We ran r2SCAN+rVV10 on C8H14AgNO5S (P-1, no. 2) and found that its E_form is -0.45 eV/atom. When TcSO6F (P21/c, no. 14) is calculated with r2SCAN+rVV10, the mean atoms-in-molecules (AIM) basin volume for Tc is 9.4 Å³, the mean atoms-in-molecules (AIM) basin volume for S is 3.5 Å³, the mean atoms-in-molecules (AIM) basin volume for O is 15.0 Å³ and the mean atoms-in-molecules (AIM) basin volume for F is 14.7 Å³. When ZnMg2TeO6 (R3, no. 146) is calculated with DFT (r2SCAN), the E_form is -2.03 eV/atom. When In3Hf12Mg (P4/mmm, no. 123) is calculated with DFT (r2SCAN), the ρλ product along the least favorable axis is 21.6 ×10⁻¹⁶ Ω m².